[SevenNet-l3i5 (machine-learned potential)] zinc-blende CdS [F-43m, No. 216], neutral vacant Cd site, sulfur-rich, 32 atoms/cell: formation energy E_f = 1.88 eV
[GGA-PBEsol] Sc2GaAlS6 (scandium gallium aluminum sulfide) [R3, No. 146], neutral vacant Sc site (site 2 of 2), relative to the pure elements, supercell of 30 atoms: formation energy E_f = 8.30 eV
[GGA-PBEsol] BaPtP (barium platinum phosphide) [P213, No. 198], neutral O interstitial, relative to the pure elements, supercell of 24 atoms (remark: doubtful): formation energy E_f = -2.84 eV
[PET-MAD-S 1.6 (machine-learned potential)] ordered Si2.5Ge0.5C2 [Cm, No. 8], neutral vacant C site (site 4 of 4), relative to the pure elements, supercell of 30 atoms: formation energy E_f = 2.19 eV
[WC] GeSi2N4 [Pm, No. 6], neutral vacant Ge site (site 2 of 2), relative to the pure elements, supercell of 28 atoms (remark: doubtful: it includes the strain energy of another functional's geometry): formation energy E_f = 8.61 eV
[GGA-PBE] ordered Hf0.5Ti0.5Si [Pmc21, No. 26], neutral native Ti interstitial, relative to the pure elements, supercell of 32 atoms (remark: doubtful: it includes the strain energy of another functional's geometry): formation energy E_f = 5.26 eV
[GGA-PBEsol] InGaO3 (indium gallium oxide) [R32, No. 155], neutral H interstitial, relative to the pure elements, supercell of 40 atoms: formation energy E_f = 1.02 eV
[GGA-PBE] PtTe (platinum telluride) [R-3m, No. 166], neutral vacant Te site, in-plane strain: -1% biaxial, plane: (0001), cell size: 28 atoms, μ_Te at the Te-rich limit: formation energy E_f = 1.78 eV
[r2SCAN meta-GGA] CSi9 [I-4m2, No. 119], neutral vacant Si site (site 5 of 5), carbon-rich, 50 atoms/cell (remark: doubtful: it includes the strain energy of another functional's geometry): formation energy E_f = 2.75 eV
[DFT-LDA] KLiAgI3 (potassium lithium silver iodide) [Pmm2, No. 25], neutral vacant Li site, relative to the pure elements, supercell of 24 atoms (remark: doubtful): formation energy E_f = 2.86 eV
[PBE+D3(BJ)] GaInAsSb [P3m1], neutral Cu interstitial, 36-atom cell, from the pure elements (remark: doubtful: it includes the strain energy of another functional's geometry): formation energy E_f = 2.00 eV
[DFT-LDA] argutite (GeO2), neutral vacant Ge site, germanium-rich, 24 atoms/cell (remark: doubtful: it includes the strain energy of another functional's geometry): formation energy E_f = 12.36 eV
[SevenNet-0 (machine-learned potential)] GeBi2Te4 [R-3m, No. 166], neutral vacant Bi site, relative to the pure elements, supercell of 28 atoms (remark: doubtful: it includes the strain energy of another functional's geometry): formation energy E_f = 1.53 eV
[DFT-LDA] SnP3 [R-3m], neutral P interstitial, 32-atom cell, P-rich: formation energy E_f = 2.03 eV
[r2SCAN meta-GGA] calcite (CaCO3), neutral vacant C site, relative to the pure elements, supercell of 30 atoms: formation energy E_f = 7.03 eV
[r2SCAN meta-GGA] TiTaAl6 [Cmmm], neutral Ta vacancy, 32-atom cell, from the pure elements: formation energy E_f = 2.41 eV